With r2SCAN, we obtain for Na2MoF6 (P-31m) (-0.75% biaxial strain in the (10-10) plane) a density of states within about 0.2 eV of the Fermi level of 0.644 states/eV per atom, a spin polarisation near the Fermi level of 100 %, a largest spin moment on one atom of 1.746 μB, an energy relative to the unstrained cell of -4.247 meV/atom and a mean in-plane stress, positive in tension of -0.506 GPa.
With GW (G0W0 from PBEsol), we obtain for Se (elemental selenium) (Pm-3m) a calculated band gap of 0.00 eV. Experimentally, Se (P3121) has a band gap of 1.8 eV (0 K).
With PBEsol, we obtain for Ir6 Ti1 V1 (P-6m2) a volume of 13.9 Å³/atom.
With EAM (force field), we obtain for Co3 Cu1 Pt4 (P4/mmm) a bulk modulus of 225 GPa.
Calculations on RuW3Ni2Cu2Al8 (Fmmm) with r2SCAN+rVV10 yield a density of states within about 0.4 eV of the Fermi level of 0.477 states/eV per atom.
With PBEsol, we obtain for Hf6IrGa2 (P-62m) (at 8 GPa) a density of states within about 0.2 eV of the Fermi level of 0.945 states/eV per atom.
With r2SCAN, we obtain for Cs2CuIrCl6 (Fm-3m) a mean electron mass of 0.40 m_e.
With PET-OMAD-S (machine-learned potential), we obtain for Se4 V5 (I4/m) (uniaxially strained by +1.5% along [100]) a volume of 15.4 Å³/atom.
With vdW-DF-cx, we obtain for Ta3ReS6Se2 (Imm2) (+3% biaxial strain in the (010) plane) a density of states within about 0.4 eV of the Fermi level of 0.407 states/eV per atom.
With r2SCAN+D3(BJ), we obtain for YOBr (yttrium oxide bromide) (P4/nmm) a hole mass (harmonic mean over directions) of 0.972 m_e.
Calculations on SrCuBr4 (I4/mcm) with HSE06 yield a largest spin moment on one atom of 0.551 μB.
Calculations on KAgCl3 (R-3c) with LDA yield a volume of 23.4 Å³/atom.
Calculations on As3 Li4 P1 Sr4 (Pm) (under an applied pressure of 1 GPa) with BEEF-vdW yield a hole mass (harmonic mean over directions) of 0.336 m_e.
Calculations on Li4 S4 Ti1 (I-42m) with PET-OMAD-S (machine-learned potential) yield a bulk modulus of 26 GPa.
Calculations on Co7 Ir2 Y3 (R-3m) with BEEF-vdW (remark: doubtful: it includes the strain energy of another functional's geometry) yield an energy of formation of -0.18 eV/atom.
Calculations on Co3 Fe3 Hf4 Mn2 (C2/m) with HSE06 (remark: doubtful: it includes the strain energy of another functional's geometry) yield an energy of formation of -0.01 eV/atom.